Relaxed structures from a DFT study of a Si vacancy near the interface of SiO2 on Si(001) (model 3)

They can include metastable forms and reference structures, such as a clean host or a free molecule. Learned potentials proposed many of the starting structures, and made any amorphous part.

A periodic cell (H6O69Si132), relaxed in r2SCAN:
207
Lattice="10.8886 0 0 0 10.8886 0 0.5359 0.1607 30.0152" pbc="T T T"
O 2.817 8.162 0.16
O 8.33 2.672 0.254
Si 4.386 4.095 0.635
Si 1.662 7.073 0.619
Si 3.934 9.288 0.633
Si 1.278 1.264 0.722
Si 9.139 9.076 0.737
Si 7.246 1.541 0.779
Si 9.443 3.744 0.839
Si 7.453 7.349 0.773
Si 2.815 5.383 1.869
Si 8.323 5.486 1.972
Si 0.086 8.177 1.972
Si 5.577 8.174 1.954
Si 2.818 10.886 1.976
Si 5.665 2.745 2.053
Si 8.294 10.812 2.099
Si 0.044 2.587 2.194
Si 4.224 1.349 3.331
Si 1.49 4.051 3.341
Si 4.223 6.723 3.282
Si 6.981 4.124 3.404
Si 9.714 6.755 3.385
Si 1.452 9.527 3.359
Si 6.843 9.528 3.42
Si 9.629 1.224 3.528
Si 2.856 2.694 4.707
Si 5.556 5.415 4.741
Si 2.847 8.11 4.652
Si 8.278 8.125 4.706
Si 8.286 2.691 4.768
Si 0.158 5.395 4.751
Si 0.14 10.801 4.833
Si 5.527 10.889 4.773
Si 1.505 1.327 6.105
Si 6.913 1.342 6.126
Si 4.212 4.032 6.106
Si 9.677 4.029 6.108
Si 1.517 6.769 6.086
Si 6.928 6.772 6.093
Si 9.631 9.445 6.135
Si 4.173 9.471 6.075
Si 8.289 5.385 7.441
Si 5.553 8.129 7.446
Si 0.138 2.668 7.474
Si 5.557 2.671 7.493
Si 2.862 5.407 7.465
Si 11.014 8.089 7.468
Si 2.835 10.829 7.459
Si 8.277 10.845 7.475
Si 4.205 1.272 8.834
Si 9.654 1.311 8.84
Si 1.508 4.024 8.819
Si 6.935 4.039 8.829
Si 9.654 6.718 8.817
Si 4.218 6.768 8.844
Si 1.475 9.471 8.825
Si 6.907 9.476 8.827
Si 8.271 8.082 10.149
Si 2.877 2.667 10.178
Si 8.28 2.675 10.205
Si 5.591 5.4 10.198
Si 11.019 5.361 10.172
Si 2.839 8.126 10.205
Si 5.531 10.791 10.223
Si 11.01 10.824 10.195
Si 1.533 1.29 11.521
Si 6.887 1.302 11.535
Si 1.484 6.721 11.526
Si 9.617 9.431 11.501
Si 4.236 4.033 11.551
Si 9.675 4.017 11.564
Si 6.949 6.744 11.582
Si 4.2 9.42 11.649
Si 8.195 10.748 12.831
Si 11.048 2.626 12.864
Si 2.868 5.392 12.895
Si 10.962 8.051 12.85
Si 5.581 2.699 12.959
Si 8.333 5.412 12.953
Si 5.55 7.989 13.022
Si 2.865 10.874 12.97
Si 9.637 1.185 14.058
Si 1.445 9.399 14.145
Si 1.512 4.011 14.21
Si 7.072 3.977 14.261
Si 6.864 9.455 14.306
Si 4.227 1.379 14.379
Si 9.671 6.769 14.362
Si 4.245 6.559 14.451
Si 8.465 2.592 15.507
Si 2.841 8.148 15.518
Si 10.921 10.707 15.455
Si 11.117 5.382 15.615
Si 3.101 3.027 15.669
Si 8.254 8.151 15.682
Si 5.595 10.888 15.708
O 1.092 0.879 16.125
Si 4.294 4.931 16.356
Si 10.142 3.627 16.788
Si 7.289 1.169 16.934
Si 1.826 6.576 16.898
Si 4.022 9.594 16.899
Si 9.394 9.741 16.966
Si 0.923 2.049 17.238
O 2.439 2.667 17.178
O 3.13 5.647 17.303
O 5.496 4.457 17.378
Si 7.01 7.193 17.38
O 8.36 10.922 17.493
H 3.096 10.519 17.611
O 6.745 2.17 18.121
H 9.645 3.964 18.136
O 1.157 7.173 18.255
O 10.063 8.983 18.256
Si 5.439 8.558 18.394
O 0.447 1.3 18.594
Si 6.292 3.672 18.571
O 7.584 4.564 19.009
O 9.665 6.432 19.043
Si 10.706 7.68 18.997
Si 8.059 6.128 19.204
O 6.016 9.894 19.193
O 4.836 7.577 19.577
O 5.338 3.492 19.857
Si 10.891 1.319 20.146
O 9.284 1.196 20.417
O 4.707 0.972 20.479
O 11.154 8.187 20.467
Si 5.626 10.545 20.625
O 0.492 2.731 20.733
O 7.769 6.488 20.774
O 0.666 10.873 20.808
Si 4.615 2.526 20.933
O 3.073 2.936 21.014
Si 4.584 7.816 21.162
O 6.992 10.998 21.346
O 1.571 5.08 21.374
Si 10.911 9.497 21.385
Si 8.57 0.259 21.547
O 3.071 7.359 21.495
O 4.832 9.398 21.469
O 9.299 9.7 21.495
Si 1.654 3.453 21.582
O 5.576 6.921 22.074
Si 7.053 6.277 22.209
Si 2.343 6.162 22.3
O 5.325 2.691 22.38
O 7.002 4.704 22.608
O 0.674 9.251 22.831
O 8.809 0.881 23.015
O 1.372 3.004 23.103
O 3.474 5.296 23.075
Si 6.215 3.542 23.424
O 1.378 6.788 23.425
O 7.809 7.061 23.408
H 1.869 3.39 23.832
Si 0.695 8.136 23.991
O 7.186 2.532 24.23
Si 8.088 1.2 24.418
O 10.106 7.744 24.444
O 5.29 4.247 24.556
Si 3.925 5.099 24.605
Si 8.631 7.251 24.784
O 7.18 10.812 24.895
O 1.482 8.734 25.248
O 2.726 4.226 25.282
O 4.12 6.527 25.324
O 9.276 1.486 25.478
O 8.695 5.824 25.568
O 7.988 8.403 25.731
O 5.458 8.814 25.703
Si 6.887 9.575 25.915
H 2.946 10.645 26.023
O 0.752 2.678 26.133
Si 4.583 7.634 26.414
Si 2.221 9.457 26.484
Si 10.147 2.223 26.612
Si 2.024 3.567 26.583
O 9.371 3.6 27.002
Si 8.969 5.174 27.026
O 3.285 8.355 27.065
O 3.115 2.622 27.305
O 5.29 4.15 27.408
O 6.909 10.202 27.413
O 5.448 6.828 27.533
O 1.615 4.77 27.57
O 1.127 9.921 27.59
O 10.176 6.018 27.733
O 10.344 1.138 27.812
O 5.354 1.44 27.75
O 7.612 5.311 27.885
Si 4.556 2.82 28.001
Si 6.026 5.428 28.113
Si 6.135 0.225 28.497
Si 0.58 5.5 28.569
Si 11.018 10.745 28.562
O 9.912 9.719 29.176
O 1.389 6.69 29.304
O 5.093 10.171 29.311
H 7.696 7.274 29.356
O 7.203 0.912 29.489
O 4.392 3.113 29.588
O 10.927 4.408 29.625
O 5.74 5.347 29.715
H 2.36 2.364 29.757
O 0.916 0.352 29.882

A periodic cell (H6O69Si132), relaxed in r2SCAN:
207
Lattice="10.8886 0 0 0 10.8886 0 0.5359 0.1607 30.0152" pbc="T T T"
O 2.823 8.193 0.136
O 8.335 2.705 0.23
Si 4.403 4.105 0.614
Si 1.666 7.104 0.586
Si 3.943 9.312 0.616
Si 1.294 1.28 0.704
Si 9.149 9.093 0.729
Si 7.263 1.563 0.752
Si 9.445 3.776 0.822
Si 7.46 7.372 0.754
Si 2.824 5.41 1.824
Si 5.587 8.202 1.932
Si 2.842 0.032 1.957
Si 5.688 2.769 2.031
Si 8.332 5.516 1.958
Si 0.102 8.206 1.953
Si 8.312 10.842 2.076
Si 0.059 2.619 2.163
Si 4.227 6.75 3.245
Si 4.246 1.385 3.307
Si 1.503 4.091 3.303
Si 1.469 9.562 3.333
Si 6.993 4.155 3.382
Si 9.729 6.789 3.36
Si 6.856 9.563 3.39
Si 9.646 1.259 3.501
Si 2.865 8.144 4.62
Si 5.549 0.039 4.745
Si 2.878 2.745 4.664
Si 8.306 2.729 4.742
Si 0.178 5.434 4.72
Si 5.562 5.452 4.704
Si 8.295 8.166 4.672
Si 0.161 10.844 4.804
Si 6.933 6.816 6.043
Si 4.193 9.511 6.037
Si 1.533 1.385 6.055
Si 6.934 1.381 6.098
Si 4.225 4.077 6.078
Si 9.695 4.073 6.073
Si 1.534 6.809 6.056
Si 9.648 9.488 6.099
Si 0.172 2.722 7.428
Si 8.294 5.437 7.385
Si 2.88 5.455 7.44
Si 0.144 8.137 7.432
Si 5.581 8.179 7.408
Si 2.86 10.889 7.402
Si 8.306 10.891 7.444
Si 5.577 2.714 7.46
Si 4.232 1.308 8.797
Si 9.701 1.363 8.788
Si 1.523 4.074 8.796
Si 6.959 4.089 8.783
Si 4.237 6.834 8.801
Si 9.647 6.77 8.76
Si 6.939 9.52 8.795
Si 1.492 9.552 8.761
Si 2.891 2.687 10.136
Si 8.341 2.734 10.136
Si 11.003 5.427 10.116
Si 5.611 5.458 10.14
Si 8.309 8.142 10.13
Si 2.865 8.238 10.133
Si 5.577 10.841 10.191
Si 11.034 10.877 10.165
Si 1.431 6.883 11.387
Si 1.552 1.321 11.515
Si 6.995 1.342 11.459
Si 4.248 4.078 11.462
Si 9.7 4.066 11.542
Si 6.968 6.798 11.53
Si 9.652 9.502 11.5
Si 4.231 9.489 11.628
Si 2.781 5.497 12.646
Si 5.684 2.751 12.814
Si 8.245 10.809 12.848
Si 11.067 2.663 12.857
Si 8.363 5.495 12.918
Si 11.011 8.166 12.874
Si 5.558 8.008 12.982
Si 2.91 10.94 12.989
Si 9.7 1.229 14.128
Si 1.513 4.175 14.075
Si 7.113 4.018 14.199
Si 4.202 6.418 14.23
Si 1.556 9.427 14.246
Si 4.33 1.544 14.272
Si 9.664 6.869 14.337
Si 6.864 9.498 14.283
Si 3.572 3.675 15.066
Si 8.459 2.655 15.564
Si 11.093 5.444 15.551
Si 2.955 7.974 15.564
Si 11.094 10.842 15.592
Si 8.264 8.231 15.709
Si 5.576 10.959 15.663
O 1.248 1.096 16.216
Si 10.165 3.712 16.796
Si 7.265 1.175 16.942
Si 4.063 9.575 16.854
Si 1.737 6.533 16.962
Si 9.445 9.812 16.992
Si 3.411 3.971 17.348
Si 6.897 7.125 17.276
Si 0.943 2.171 17.411
H 3.008 10.42 17.484
O 8.359 10.956 17.465
O 2.756 5.436 17.632
O 2.361 2.829 17.91
O 4.876 3.937 18.037
H 9.664 4.134 18.117
O 6.709 2.036 18.21
O 0.998 7.291 18.191
Si 5.439 8.549 18.398
O 9.93 9.043 18.355
O 11.133 1.271 18.575
Si 6.195 3.436 18.846
O 7.412 4.509 18.897
O 9.532 6.429 18.984
Si 10.558 7.69 19.008
Si 7.927 6.064 19.134
O 5.983 9.849 19.28
O 4.765 7.541 19.527
Si 10.846 1.231 20.163
O 5.708 3.162 20.349
O 9.254 1.143 20.504
O 11.013 8.098 20.508
O 7.7 6.322 20.743
O 4.625 0.788 20.774
O 0.569 2.593 20.751
Si 5.615 10.402 20.76
O 0.641 10.764 20.751
O 3.168 2.919 21.071
Si 4.537 7.665 21.129
Si 4.652 2.337 21.244
O 1.541 4.957 21.413
Si 10.895 9.428 21.424
O 3.009 7.243 21.453
O 6.983 10.885 21.454
Si 1.701 3.338 21.618
O 4.873 9.197 21.561
Si 8.551 0.231 21.656
O 9.312 9.691 21.68
O 5.483 6.673 21.979
Si 6.979 6.101 22.175
Si 2.305 6.067 22.309
O 6.96 4.538 22.627
O 5.193 2.511 22.763
O 0.767 9.185 22.822
O 8.754 0.967 23.074
O 1.438 2.86 23.134
O 3.45 5.235 23.099
O 1.345 6.702 23.436
O 7.665 6.946 23.379
Si 6.185 3.487 23.596
H 1.916 3.274 23.86
Si 0.644 8.054 23.967
O 9.996 7.714 24.231
Si 8.082 1.205 24.515
O 7.187 2.553 24.454
Si 3.903 5.118 24.635
O 5.318 4.352 24.658
Si 8.563 7.196 24.698
O 7.183 10.792 24.921
O 2.729 4.213 25.308
O 4.034 6.574 25.31
O 1.308 8.582 25.326
O 8.716 5.793 25.513
O 9.301 1.432 25.552
O 7.954 8.348 25.674
O 5.436 8.822 25.715
H 2.809 10.567 25.807
Si 6.884 9.541 25.917
O 0.752 2.687 26.172
Si 4.537 7.653 26.409
Si 2.134 9.424 26.43
Si 2.035 3.562 26.613
Si 10.151 2.232 26.66
O 9.353 3.606 27.006
Si 8.97 5.185 26.991
O 3.246 8.395 27.051
O 3.13 2.607 27.317
O 5.308 4.138 27.409
O 6.936 10.162 27.42
O 5.392 6.821 27.517
O 1.647 4.775 27.598
O 1.119 9.979 27.565
O 5.383 1.432 27.724
O 10.192 6.027 27.679
O 7.608 5.37 27.835
O 10.355 1.192 27.894
Si 4.58 2.806 27.997
Si 6.022 5.439 28.088
Si 6.162 0.22 28.479
Si 0.585 5.531 28.547
Si 11.027 10.765 28.579
O 9.921 9.727 29.166
O 1.378 6.738 29.273
H 7.708 7.297 29.337
O 5.107 10.187 29.295
O 7.227 0.921 29.466
O 4.42 3.098 29.586
O 10.918 4.457 29.611
H 2.347 2.363 29.705
O 5.759 5.354 29.694
O 0.941 0.325 29.908

A periodic cell (H6O69Si132), relaxed in r2SCAN:
207
Lattice="10.8886 0 0 0 10.8886 0 0.5359 0.1607 30.0152" pbc="T T T"
O 8.324 2.666 0.25
O 2.81 8.16 0.152
Si 4.38 4.093 0.638
Si 1.656 7.072 0.616
Si 3.926 9.287 0.622
Si 1.266 1.261 0.721
Si 9.128 9.067 0.729
Si 7.24 1.537 0.778
Si 9.434 3.738 0.84
Si 7.442 7.342 0.763
Si 2.805 5.38 1.863
Si 5.567 8.17 1.941
Si 5.656 2.736 2.048
Si 8.309 5.479 1.965
Si 0.075 8.171 1.964
Si 2.809 10.881 1.967
Si 8.286 10.804 2.092
Si 10.925 2.584 2.194
Si 4.214 1.341 3.322
Si 1.481 4.049 3.335
Si 4.212 6.721 3.269
Si 1.441 9.521 3.348
Si 6.969 4.114 3.397
Si 9.702 6.746 3.373
Si 6.833 9.52 3.409
Si 9.62 1.215 3.52
Si 2.833 8.102 4.639
Si 2.845 2.686 4.695
Si 0.143 5.386 4.741
Si 5.539 5.407 4.725
Si 8.264 8.113 4.692
Si 8.274 2.68 4.758
Si 0.128 10.791 4.823
Si 5.514 10.878 4.761
Si 1.493 1.32 6.09
Si 6.9 1.33 6.115
Si 4.192 4.03 6.091
Si 9.664 4.016 6.097
Si 1.499 6.762 6.073
Si 6.914 6.754 6.074
Si 9.615 9.434 6.118
Si 4.159 9.461 6.061
Si 8.275 5.372 7.427
Si 5.535 8.105 7.421
Si 2.822 10.824 7.44
Si 5.546 2.674 7.47
Si 11.011 2.652 7.461
Si 2.829 5.39 7.453
Si 10.995 8.08 7.452
Si 8.261 10.825 7.46
Si 4.19 1.285 8.801
Si 9.639 1.291 8.822
Si 1.47 4.014 8.82
Si 6.929 4.024 8.82
Si 4.194 6.748 8.817
Si 9.635 6.707 8.801
Si 6.889 9.443 8.798
Si 1.455 9.468 8.802
Si 8.252 8.057 10.139
Si 8.276 2.647 10.19
Si 2.855 2.658 10.162
Si 10.966 5.342 10.178
Si 5.567 5.384 10.171
Si 2.815 8.116 10.166
Si 5.521 10.788 10.153
Si 10.993 10.808 10.183
Si 6.888 1.242 11.489
Si 1.501 1.292 11.51
Si 4.239 4.002 11.532
Si 1.453 6.719 11.49
Si 9.601 9.407 11.489
Si 9.613 4.008 11.594
Si 6.91 6.725 11.566
Si 4.165 9.464 11.564
Si 2.872 5.41 12.832
Si 10.915 8.008 12.845
Si 8.218 10.738 12.833
Si 5.559 2.573 12.882
Si 11.06 2.647 12.872
Si 5.548 8.101 12.911
Si 2.818 10.84 12.937
Si 8.196 5.333 12.985
Si 9.648 1.199 14.067
Si 1.359 9.407 14.13
Si 1.566 4.054 14.195
Si 4.181 1.316 14.344
Si 6.905 3.845 14.336
Si 9.58 6.709 14.319
Si 4.121 6.82 14.27
Si 6.864 9.462 14.309
Si 8.446 2.531 15.513
O 4.896 6.006 15.492
Si 2.76 8.204 15.532
Si 10.918 10.732 15.464
Si 3.205 3.076 15.618
Si 11.061 5.358 15.564
Si 8.228 8.102 15.678
Si 5.578 10.882 15.715
Si 5.189 4.437 15.873
O 1.14 0.85 16.155
Si 10.148 3.59 16.758
Si 1.689 6.597 16.813
Si 4.018 9.578 16.914
Si 9.407 9.688 16.947
Si 7.313 1.107 16.977
O 2.501 2.742 17.111
Si 0.998 2.074 17.212
O 5.662 4.285 17.433
Si 7.08 7.237 17.5
O 8.357 10.833 17.503
H 3.13 10.498 17.681
H 9.696 3.968 18.11
O 1.163 7.182 18.245
O 6.879 2.056 18.25
O 10.075 8.953 18.25
Si 5.437 8.55 18.424
O 0.558 1.377 18.61
Si 6.436 3.567 18.668
Si 10.725 7.68 19.025
O 7.693 4.51 19.099
O 9.712 6.413 19.109
O 5.952 9.928 19.191
Si 8.114 6.089 19.275
O 4.832 7.585 19.619
O 5.448 3.445 19.931
Si 10.95 1.354 20.147
O 9.338 1.224 20.395
O 11.192 8.214 20.476
O 4.682 0.968 20.558
Si 5.631 10.558 20.646
O 0.523 2.76 20.769
O 7.798 6.472 20.828
O 0.71 10.898 20.805
Si 4.637 2.528 20.987
O 3.112 3.005 20.996
Si 4.608 7.823 21.207
O 7.026 0.142 21.293
O 1.584 5.113 21.402
Si 10.944 9.529 21.39
Si 8.601 0.297 21.52
O 3.089 7.392 21.547
O 4.895 9.396 21.522
O 9.333 9.738 21.488
Si 1.693 3.487 21.601
O 5.587 6.901 22.102
Si 2.356 6.189 22.336
Si 7.064 6.265 22.254
O 5.307 2.691 22.452
O 7.015 4.692 22.651
O 0.69 9.275 22.842
O 8.804 0.926 22.993
O 1.443 3.01 23.117
O 3.483 5.311 23.104
O 7.81 7.067 23.442
Si 6.218 3.543 23.476
O 1.384 6.81 23.456
H 1.927 3.406 23.85
Si 0.703 8.164 24.008
O 7.185 2.528 24.279
Si 8.099 1.198 24.416
O 10.11 7.776 24.454
O 5.301 4.271 24.599
Si 3.93 5.112 24.635
Si 8.646 7.259 24.808
O 7.207 10.792 24.877
O 2.73 4.232 25.298
O 4.109 6.542 25.349
O 1.491 8.763 25.262
O 9.295 1.472 25.47
O 8.719 5.823 25.573
O 5.469 8.816 25.705
O 7.998 8.397 25.766
Si 6.899 9.575 25.917
H 2.954 10.672 26.044
O 0.752 2.677 26.134
Si 4.588 7.649 26.43
Si 2.231 9.481 26.501
Si 10.149 2.217 26.612
Si 2.021 3.564 26.591
O 9.366 3.59 26.999
Si 8.968 5.165 27.031
O 3.297 8.381 27.081
O 3.11 2.615 27.308
O 5.271 4.159 27.415
O 6.911 10.218 27.406
O 5.451 6.838 27.548
O 1.611 4.765 27.579
O 1.135 9.932 27.607
O 10.169 6.009 27.746
O 10.34 1.137 27.816
O 5.353 1.449 27.75
O 7.604 5.303 27.876
Si 4.548 2.823 28.006
Si 6.021 5.431 28.119
Si 6.129 0.23 28.494
Si 0.576 5.494 28.577
Si 11.007 10.744 28.57
O 9.901 9.709 29.166
O 1.383 6.69 29.301
H 7.688 7.269 29.346
O 5.085 10.17 29.298
O 7.197 0.908 29.489
O 4.379 3.113 29.591
O 10.928 4.401 29.632
H 2.343 2.348 29.739
O 5.741 5.343 29.721
O 0.885 0.348 29.902

A periodic cell (H6O69Si132, charge +1, net moment 1 μB), relaxed in r2SCAN:
207
Lattice="10.8886 0 0 0 10.8886 0 0.5359 0.1607 30.0152" pbc="T T T"
O 2.815 8.159 0.155
O 8.33 2.666 0.253
Si 4.385 4.09 0.636
Si 1.661 7.071 0.614
Si 3.93 9.286 0.622
Si 1.269 1.259 0.723
Si 9.131 9.063 0.727
Si 7.246 1.536 0.777
Si 9.441 3.737 0.839
Si 7.445 7.338 0.761
Si 2.81 5.379 1.861
Si 5.571 8.168 1.94
Si 5.661 2.734 2.048
Si 8.313 5.477 1.964
Si 0.078 8.169 1.963
Si 2.813 10.88 1.967
Si 8.291 10.801 2.09
Si 0.042 2.584 2.195
Si 4.218 1.339 3.32
Si 1.486 4.049 3.333
Si 4.216 6.718 3.267
Si 1.444 9.519 3.346
Si 6.973 4.113 3.395
Si 9.706 6.745 3.371
Si 6.837 9.518 3.406
Si 9.624 1.213 3.517
Si 2.836 8.099 4.636
Si 2.849 2.685 4.691
Si 0.147 5.385 4.738
Si 5.541 5.405 4.723
Si 8.267 8.111 4.688
Si 8.278 2.678 4.755
Si 0.131 10.789 4.82
Si 5.518 10.876 4.758
Si 1.496 1.319 6.084
Si 6.903 1.328 6.11
Si 4.196 4.027 6.089
Si 9.668 4.015 6.091
Si 1.504 6.759 6.07
Si 6.917 6.753 6.07
Si 9.617 9.431 6.114
Si 4.162 9.459 6.055
Si 8.277 5.37 7.42
Si 5.538 8.104 7.416
Si 10.998 8.077 7.447
Si 2.825 10.822 7.433
Si 11.013 2.65 7.455
Si 5.55 2.67 7.466
Si 2.833 5.387 7.451
Si 8.263 10.823 7.455
Si 4.193 1.279 8.795
Si 9.641 1.291 8.815
Si 1.472 4.009 8.816
Si 6.934 4.02 8.813
Si 4.2 6.746 8.813
Si 9.635 6.705 8.794
Si 6.889 9.443 8.794
Si 1.458 9.467 8.794
Si 8.254 8.057 10.132
Si 8.277 2.643 10.186
Si 2.858 2.651 10.156
Si 10.964 5.337 10.169
Si 5.574 5.381 10.166
Si 2.818 8.115 10.156
Si 5.522 10.786 10.153
Si 10.993 10.807 10.173
Si 6.888 1.242 11.487
Si 1.5 1.285 11.504
Si 4.243 3.998 11.519
Si 1.451 6.719 11.472
Si 9.596 9.416 11.48
Si 9.617 4.004 11.59
Si 6.917 6.727 11.562
Si 4.168 9.453 11.561
Si 2.867 5.407 12.808
Si 10.917 8.01 12.824
Si 8.212 10.738 12.834
Si 5.56 2.577 12.878
Si 11.055 2.634 12.869
Si 5.555 8.095 12.914
Si 2.825 10.838 12.93
Si 8.198 5.329 12.983
Si 9.639 1.2 14.074
Si 1.334 9.422 14.118
Si 1.593 4.027 14.171
Si 4.124 6.793 14.249
Si 4.187 1.306 14.333
Si 6.902 3.854 14.337
Si 9.574 6.736 14.302
Si 6.865 9.457 14.313
Si 8.436 2.537 15.518
Si 11.025 5.294 15.512
O 4.823 5.989 15.524
Si 2.821 8.259 15.487
Si 10.913 10.747 15.481
Si 3.213 3.046 15.618
Si 8.234 8.115 15.694
Si 5.581 10.888 15.711
Si 5.187 4.427 15.88
O 1.14 0.873 16.148
Si 1.419 6.851 16.622
Si 10.131 3.579 16.792
Si 4.029 9.61 16.941
Si 7.295 1.126 16.986
Si 9.392 9.716 16.961
O 2.494 2.762 17.115
Si 0.998 2.077 17.23
O 5.662 4.306 17.439
Si 7.086 7.241 17.533
O 8.335 10.852 17.507
H 3.104 10.512 17.68
H 9.692 4.006 18.131
O 1.084 7.255 18.137
O 6.86 2.071 18.254
O 10.011 8.981 18.289
Si 5.435 8.562 18.449
O 0.556 1.366 18.614
Si 6.423 3.579 18.685
Si 10.684 7.713 19.045
O 7.692 4.513 19.107
O 9.715 6.419 19.129
O 5.965 9.93 19.202
Si 8.115 6.086 19.309
O 4.805 7.588 19.613
O 5.432 3.459 19.939
Si 10.958 1.351 20.162
O 9.348 1.204 20.404
O 11.235 8.229 20.461
O 4.708 0.97 20.558
Si 5.645 10.555 20.666
O 0.524 2.766 20.76
O 0.738 10.902 20.815
O 7.807 6.476 20.852
Si 4.638 2.527 21.002
O 3.107 2.984 21.003
Si 4.594 7.818 21.213
O 7.048 10.997 21.309
O 1.593 5.108 21.402
Si 10.983 9.532 21.407
Si 8.621 0.278 21.541
O 4.89 9.389 21.518
O 9.37 9.725 21.5
Si 1.692 3.482 21.609
O 3.078 7.386 21.552
O 5.579 6.887 22.084
Si 7.054 6.259 22.274
Si 2.36 6.176 22.351
O 5.311 2.685 22.46
O 7.014 4.683 22.65
O 0.742 9.26 22.845
O 8.822 0.913 23.005
O 1.431 3.005 23.12
O 3.493 5.3 23.106
Si 6.224 3.535 23.488
O 1.386 6.792 23.471
O 7.77 7.068 23.468
H 1.913 3.389 23.862
Si 0.704 8.149 24.017
O 7.197 2.519 24.277
Si 8.109 1.189 24.428
O 10.09 7.779 24.396
O 5.309 4.266 24.607
Si 3.935 5.104 24.643
Si 8.643 7.259 24.814
O 7.215 10.784 24.88
O 2.733 4.222 25.296
O 4.112 6.537 25.349
O 1.458 8.733 25.294
O 9.301 1.466 25.481
O 8.738 5.823 25.572
O 5.482 8.805 25.703
O 8.016 8.398 25.781
Si 6.907 9.57 25.925
H 2.938 10.657 26.01
O 0.756 2.673 26.136
Si 4.594 7.646 26.431
Si 2.228 9.474 26.504
Si 10.155 2.215 26.621
Si 2.024 3.559 26.595
O 9.372 3.59 27.004
Si 8.975 5.164 27.034
O 3.305 8.383 27.078
O 3.111 2.611 27.313
O 5.272 4.157 27.418
O 6.914 10.216 27.411
O 1.615 4.765 27.577
O 5.452 6.834 27.551
O 1.152 9.94 27.623
O 10.347 1.139 27.828
O 5.358 1.447 27.75
O 10.172 6.01 27.753
O 7.606 5.303 27.871
Si 4.551 2.82 28.008
Si 6.024 5.428 28.119
Si 6.133 0.229 28.496
Si 0.582 5.493 28.578
Si 11.013 10.744 28.578
O 9.905 9.704 29.166
O 1.39 6.689 29.301
H 7.689 7.263 29.345
O 5.088 10.171 29.302
O 7.2 0.907 29.492
O 4.383 3.108 29.595
O 10.938 4.401 29.636
H 2.344 2.341 29.735
O 5.749 5.338 29.723
O 0.879 0.344 29.92
